Formula & Symmetry & Case & Theory & Result \\
\hline
pyrite-type PtO2(001) surface & - & t_film = 7.4 Å & PBEsol & workfunction 6.47 eV \\
TiV3C2P2(11-20) surface & P3m1, No. 156 & t_film = 7.6 Å & HSE06 & workfunction 4.41 eV \\
Cs2PbCrCl6 & I4/m & Sb substituting for Pb, 1 in 4 & PBEsol & cell length a 7.427 Å; unit cell dimension c 10.50 Å; avg. dopant–NN distance (6 neighbors) 2.715 Å; volume change per atom -0.623 % \\
Hf3ZrCo4Ni4In4 & P-43m, No. 215 & - & r2SCAN+rVV10 & net magnetic moment μ 0.49 μ_B/atom \\